Computed values

Task: estimate the r2SCAN+rVV10 result for Rb3TaTe2S2 [Fmm2, orthorhombic].
Answer: 4p-projected electron count per Rb site in the occupied bands 6.0, barycentre of the filled part of the Rb 4p band referenced to the valence band edge Ev -10.64 eV, 5d-projected electron count per Ta site in the occupied bands 3.7, 5s-projected electron count per Te site in the occupied bands 1.8, barycentre of the filled part of the Te 5s band referenced to the valence band edge Ev -9.59 eV and 5p-projected electron count per Te site in the occupied bands 4.9

Task: estimate the DFT (r2SCAN) result for Sc3Ni11Ge4 [P6_3/mmc, hexagonal].
Answer: 4p-projected electron count per Ge site in the occupied bands 3.3 and DOS-weighted average of E − EF over occupied Ge 4p states -4.18 eV

Task: estimate the DFT (r2SCAN) result for Ni5ZnB2 [Immm, orthorhombic].
Answer: 3d-projected electron count per Ni site in the occupied bands 8.8, DOS-weighted average of E − EF over occupied Ni 3d states -2.35 eV, 3d-projected electron count per Zn site in the occupied bands 10, DOS-weighted average of E − EF over occupied Zn 3d states -7.38 eV, 2p-projected electron count per B site in the occupied bands 2.7 and DOS-weighted average of E − EF over occupied B 2p states -4.73 eV

Task: estimate the r2SCAN+rVV10 result for C6H4BaN2O5 [P-1, triclinic].
Answer: 2p-projected electron count per N site in the occupied bands 2.7, barycentre of the filled part of the N 2p band referenced to the valence band edge Ev -4.88 eV, 1s-projected electron count per H site in the occupied bands 0.7 and barycentre of the filled part of the H 1s band referenced to the valence band edge Ev -5.32 eV

Task: estimate the DFT (r2SCAN) result for La2Rh3AuSn4 [P-4m2, tetragonal].
Answer: 5d-projected electron count per Au site in the occupied bands 9.6, DOS-weighted average of E − EF over occupied Au 5d states -5.20 eV, 5s-projected electron count per Sn site in the occupied bands 1.3, DOS-weighted average of E − EF over occupied Sn 5s states -7.81 eV, 5p-projected electron count per Sn site in the occupied bands 2.7 and DOS-weighted average of E − EF over occupied Sn 5p states -2.98 eV

Task: estimate the DFT (r2SCAN) result for Sr2FeScAsO3 [P4/nmm, tetragonal].
Answer: 3d-projected electron count per Fe site in the occupied bands 6.7, barycentre of the filled part of the Fe 3d band referenced to the valence band edge Ev -2.87 eV, 3d-projected electron count per Sc site in the occupied bands 1.3, barycentre of the filled part of the Sc 3d band referenced to the valence band edge Ev -4.33 eV, 4s-projected electron count per As site in the occupied bands 1.7 and barycentre of the filled part of the As 4s band referenced to the valence band edge Ev -11.28 eV

Q: What does r2SCAN+rVV10 give for EuSn2Br6 [R-3m, rhombohedral]?
A: The 4p-projected electron count per Br site in the occupied bands is 5.3 and the DOS-weighted average of E − EF over occupied Br 4p states is -4.55 eV.

Q: What does r2SCAN+rVV10 give for Ag2AlAsSe4 [I-4, tetragonal]?
A: The 4d-projected electron count per Ag site in the occupied bands is 9.8, the barycentre of the filled part of the Ag 4d band referenced to the valence band edge Ev is -3.67 eV, the 3p-projected electron count per Al site in the occupied bands is 1.7, the 4s-projected electron count per As site in the occupied bands is 2.0, the barycentre of the filled part of the As 4s band referenced to the valence band edge Ev is -10.65 eV and the 4p-projected electron count per As site in the occupied bands is 2.6.